Calculated properties

At the optB88-vdW level, HfTe2 [P-3m1] (at 1 GPa) shows a frequency of the lowest Γ-point optical mode (negative values denote imaginary frequencies) of 89.66 cm⁻¹.
According to DFT-PBEsol, ZrRhPdCu intermetallic [Pmmm, No. 47] has a frequency of the lowest Γ-point optical mode (negative values denote imaginary frequencies) of 145.1 cm⁻¹.
According to DFT-PBEsol, AuCu2SiS4 [I-42m, No. 121] has a frequency of the lowest Γ-point optical mode (negative values denote imaginary frequencies) of 45.15 cm⁻¹, a basal-plane resistivity due to electron-phonon scattering at room temperature of 93.17 micro-ohm cm, a ρ_ph(300 K) along c of 135.7 micro-ohm cm, a λ_ep of 0.506 and a mean free path of electrons at room temperature of 2.460 nm.
At the PET-MAD-S 1.6 (machine-learned potential) level, Ti2Ru3In intermetallic [P4/mmm, No. 123] shows a frequency of the lowest Γ-point optical mode (negative values denote imaginary frequencies) of 92.37 cm⁻¹.
At the MACE-MPA-0+D3(BJ) (machine-learned potential) level, In3AsS3 [Cm, No. 8] (uniaxial strain ∥ [001]: +4.5%) shows a frequency of the lowest Γ-point optical mode (negative values denote imaginary frequencies) of 32.85 cm⁻¹.
At the DFT-r2SCAN level, the strontium zinc phosphide SrZnP [C2/m, No. 12] shows a frequency of the lowest Γ-point optical mode (negative values denote imaginary frequencies) of 98.62 cm⁻¹.
At the DFT-r2SCAN level, LuAl intermetallic [Pm-3m, No. 221] (uniaxial strain ∥ [001]: -1.6%) (remark: doubtful: the differences between the cells may be largely numerical noise or rounding) shows a frequency of the lowest Γ-point optical mode (negative values denote imaginary frequencies) of 234.4 cm⁻¹.
At the DFT-PBEsol level, the magnesium cadmium zinc selenide Mg2CdZnSe4 [P-42m, No. 111] shows a frequency of the lowest Γ-point optical mode (negative values denote imaginary frequencies) of 50.93 cm⁻¹, a mean electronic dielectric constant ε_∞ of 5.964, a n_avg (long-wavelength limit, mean over directions) of 2.442 and a birefringence Δn (n_e − n_o) of -0.033.